DFT results

formula & space group & system & functional & result \\
\hline
HfO2 & Pca21 & Sr on Hf's site next to Ti on Hf's site & PBE0 & binding energy (positive if they attract) (Sr_Hf(-2) + Ti_Hf(0) → Sr_Hf–Ti_Hf(-2)) 0.30 eV; binding energy (positive if they attract) (Sr_Hf(-2) + Ti_Hf(-1) → Sr_Hf–Ti_Hf(-3)) -0.16 eV; binding energy (positive if they attract) (Sr_Hf(-2) + Ti_Hf(-2) → Sr_Hf–Ti_Hf(-4)) -0.65 eV \\
hexagonal GaN & - & Fe on the Ga site neighboring Be in an interstitial position (Fe$_\text{Ga}$–Be$_\text{i}$) & hybrid DFT (HSE06) & binding energy (positive if they attract) (Fermi level at the valence band's top) 0.19 eV; binding energy (positive if they attract) (Fermi level at mid-gap) 0.58 eV; binding energy (positive if they attract) (Fermi level at the conduction band's bottom) 1.83 eV; binding energy (positive if they attract) (between neutral defects) 2.27 eV \\